DFT results

HSE06-D3//r²SCAN+rVV10 predicts that MoOCl4 adsorbed on dried amorphous SiO2, with strained, exposed Si and 1.4 free OH per nm² (coverage 0.69 per nm², reacted: its Mo on 1 O, its O on 1 Si, inserted into a surface bond, and in the surface 1 Si-O bond opened) (remark: the same calculation in r2SCAN+rVV10 missed its lab check; one small patch, and a learned potential made the glass; the surface is metastable, as it has a lower form; other products may be lower) has an adsorption energy of the reacted state relative to the gas-phase molecule (negative if exothermic) of -1.53 eV. ωB97M-V//ωB97X-D3(BJ) predicts that RuOF<sub>4</sub> + NH<sub>3</sub> → Ru(NH<sub>2</sub>)(OH)F<sub>4</sub> (addition, gas phase) (remark: not checked against measurements; spin-contaminated) has a ΔH<sub>r</sub>(T = 298 K) of -20.0 kJ/mol, a reaction Gibbs energy Δ<sub>r</sub>G at 100 °C and 1 bar of 21.2 kJ/mol, a reaction Gibbs energy Δ<sub>r</sub>G at 200 °C and 1 bar of 31.7 kJ/mol, a reaction Gibbs energy Δ<sub>r</sub>G at 300 °C and 1 bar of 41.8 kJ/mol and a reaction Gibbs energy Δ<sub>r</sub>G at 400 °C and 1 bar of 51.5 kJ/mol. B2GP-PLYP-D3(BJ)//ωB97X-D3(BJ) predicts that the gas-phase dissociative ionization e⁻ + SiF2(NH2)2 → SiF(NH2)2⁺ + F + 2 e⁻ (remark: not checked against measurements) has a thermodynamic energy threshold E<sub>thr</sub> at 0 K of 13.31 eV. r2SCAN gives tetragonal (P42/nmc) ZrO2 with La on 6.25% of the cation sites and F on 3.12% of the anion sites (stress-free, one quasi-random Zr30La2O62F2 cell) (remark: not checked against measurements) a one third of the trace of the optical dielectric tensor of 4.96. transition-state theory on ωB97M-V//PBE0-D3(BJ) gives the gas-phase reaction Ta(NEtMe)5 + H2O → Ta(NEtMe)4(OH) + HNEtMe (remark: not checked against measurements; the reactants first form a complex; the barrier from the reactants' complex may be much higher) a log10 of the reaction frequency per molecule (s⁻¹) in 100 Pa of co-reactant at 200 °C of 2.2, a log10 of the reaction frequency per molecule (s⁻¹) in 100 Pa of co-reactant at 300 °C of 2.1 and a log10 of the reaction frequency per molecule (s⁻¹) in 100 Pa of co-reactant at 400 °C of 2.1. transition-state theory on optB88-vdW//r²SCAN+rVV10 gives the reaction HfCp(NMe2)3 → Hf(C5H5)(NMe2)2* + NMe2* (HfCp(NMe2)3 = (cyclopentadienyl)tris(dimethylamido)hafnium) at a full inhibitor layer of benzaldehyde (bound by benzaldehyde → C7H5O* + ½ H2; 2.5 per nm²), less one molecule per cell, on Ru(0001) (clean surface) (1.57 nm² cell, gas at 10 Pa) (remark: not checked against measurements; with estimated vibrations) a log10 of the forward rate constant from the adsorbed state (s⁻¹) at 250 °C of -10.1. r2SCAN gives an O atom (bonded to 1 Ga and 3 Zn; 3.46 Å from the defect) at interstitial H (charge -1; as a hydroxyl; nearest metals In at 2.5 Å, In at 2.6 Å, Zn at 2.6 Å, Zn at 2.8 Å and In at 2.9 Å) in amorphous oxide with a metal composition of In:Ga:Zn = 1:1:2 (remark: such values missed their lab check; a learned potential made the glass; metals trap two of the electrons, and in HSE06 such forms are almost never as stable as charge +1) a ¹⁷O NMR quadrupolar coupling parameter C_Q of -2.34 MHz and an electric-field-gradient (EFG) asymmetry η of 0.55. r²SCAN-D4/SMD//B3LYP-D4 predicts that Si–N bond cleavage in Si(CH<sub>3</sub>)(NH<sub>2</sub>)<sub>2</sub>-NHSiH<sub>3</sub> (a cluster model of SiCN) by F⁻ in aqueous solution (3 further explicit waters, etchant at 1 mol/L, associative path) (remark: this method missed its lab check; in ωB97M-V/SMD it lies below a neighboring minimum, so is no barrier from that side) has a ΔG(separated reactants → Si-N cleavage TS3) at 25 °C of 66.4 kJ/mol.